With harmonic transition-state theory on r2SCAN+rVV10//rev-vdW-DF2, we obtain for the reaction SiH2I2* → SiH2I* + I* on Si-terminated CoSi2(111) precovered with 4.0 (Cp) per nm² (1.49 nm² cell) (remark: the same calculation in rev-vdW-DF2 missed its lab check on clean surfaces' barriers; the layer has a lower arrangement that the search missed; a lower path may have been missed; no saddle, and the path may rise further) a log10 of the forward rate constant in s⁻¹ (200 °C) of -1.0, a log10 of the forward rate constant in s⁻¹ (300 °C) of 1.4, a log10 of the forward rate constant in s⁻¹ (400 °C) of 3.1 and a log10 of the reaction probability per collision from the gas (300 °C, if the layer doesn't block it) of -10.6.
Calculations on the gas-phase silylation Mo((CH3)3CN)2Cl2 + Si2H6 → Mo((CH3)3CN)2(SiH3)Cl + SiH3Cl with transition-state theory with Eckart tunneling on PW6B95-D3(BJ)//ωB97X-D3(BJ) (remark: not checked against measurements) yield a log10 of the rate constant in cm³ molecule⁻¹ s⁻¹ (100 °C, high-pressure limit) of -30.9, a log10 of the rate constant in cm³ molecule⁻¹ s⁻¹ (200 °C, high-pressure limit) of -27.7, a log10 of the rate constant in cm³ molecule⁻¹ s⁻¹ (300 °C, high-pressure limit) of -25.6 and a log10 of the rate constant in cm³ molecule⁻¹ s⁻¹ (400 °C, high-pressure limit) of -24.1.
Calculations on an N atom (in C11H24HfN3; bonded to 2 C and Hf; one of 2 alike) of reacted HfCp(NMe2)3 (turned into C11H24HfN3 (with H from the slab, on O)) on OH-terminated amorphous SiO2 (4.1 OH nm⁻²) (surface coverage 0.69 nm⁻²) with r2SCAN ΔSCF on r2SCAN+rVV10 geometries (remark: not checked against measurements; one small patch, and a learned potential made the glass; the surface is metastable, as it has a lower form; other products may be lower) yield a core-level N 1s binding-energy shift (relative to N bonded to 2 C and Hf in gaseous HfCp(NMe2)3, a mean over 3 such atoms) of -0.08 eV, an initial-state part of the N 1s shift (relative to N bonded to 2 C and Hf in gaseous HfCp(NMe2)3, a mean over 3 such atoms) of 0.56 eV and a final-state (screening) part of the N 1s shift (relative to N bonded to 2 C and Hf in gaseous HfCp(NMe2)3, a mean over 3 such atoms) of -0.64 eV.
With hybrid DFT (HSE06), we obtain for a Si dangling bond (backed by two Si and one Ge, a centre of the Pb family) with added O near the interface of Si0.75Ge0.25(001)/SiO2 interface with Si0.75Ge0.25 pseudomorphically strained to Si (0.9 angstroms inside the Si0.75Ge0.25 from interface 1) (remark: one site in one model; the passivant also bonds to other atoms; its rebonding leaves an atom further out short of a bond; this method missed its lab check) an isotropic Si-29 hyperfine coupling of the atom with the most spin (charge state 0) of -328.9 MHz.
With DFT (r2SCAN), we obtain for the recoil ejection of HfF from the surface of initially bare monoclinic HfO2(-111), then modified (O replaced by 2 F: 1.5 per nm²) (kick along the outward normal to the group HfF as a whole with ligands that it shared with its neighbours, which has 6 Hf-O and 1 F-Hf bonds to the surface and whose Hf lies 1.93 Å below the highest atom, 1.31 nm² cell at 0 K) a mean length of its Hf-O bonds to the surface (before the kick) of 2.15 Å, a length of its F-Hf bond to the surface (before the kick) of 2.15 Å, a Hf-F bond length within the group (before the kick) of 2.10 Å, a total Bader charge of the group (before the kick) of 1.91 e, a Bader charge of the kicked Hf (before the kick) of 2.66 e and a mean Bader charge of the Hf bonded to it (before the kick) of 2.67 e.
With DD-PBE0 on HSE06 geometries, we obtain for a nearest-neighbor Vac_Al–Zn_Al pair in alpha-Al2O3 in R-3c (defect charge -1, electron spin 3/2, point symmetry ~C1) (remark: the ground state is unsure) a net spin on all the Al atoms of -0.04 electrons, a net spin on all the O atoms of 3.01 electrons and a net spin on all the Zn atoms of 0.03 electrons.
Calculations on an ordered alloy with Cd substituting for 1 of 16 W atoms in W in Im-3m (charge-neutral W15Cd cell with Pm-3m symmetry, uniaxial tensile loading along [100], all other stress components relaxed to zero) with DFT (r2SCAN) yield a transverse strain (along [010], at 1% tensile strain) of -0.3 %, a transverse strain (along [010], at 2.5% tensile strain) of -0.7 %, a transverse strain (along [010], at 5% tensile strain) of -1.4 %, a transverse strain (along [010], at 7.5% tensile strain) of -2.2 %, a transverse strain (along [010], at 10% tensile strain) of -3.1 % and a transverse strain (along [010], at 12.5% tensile strain) of -4.0 %.
With DFT (r2SCAN), we obtain for B trapped at a vacancy of P in MoP in P-6m2 (B next to 6 Mo) a shortest B-Mo distance of 2.39 Å and a distance of B from the nearest ideal P site (a vacated one) of 0.00 Å.